GFN1-xTB (tight binding) predicts that Al3 As5 Ga3 Sb1 (P3m1) ((0001) plane strained biaxially by +1%) has a volume of 24.0 Å³ per atom.

rVV10 gives Se8 Sn3 Zr1 (P-3m1) ((0001) plane strained biaxially by -0.75%) a volume of 26.6 Å³ per atom.

GGA-PBEsol predicts that Bi1 Te2 Tl1 (R-3m) has a volume of 34.0 Å³ per atom.

GGA-PBEsol predicts that Bi1 Cu3 Mn3 Sb2 (P3m1) has a volume of 18.4 Å³ per atom.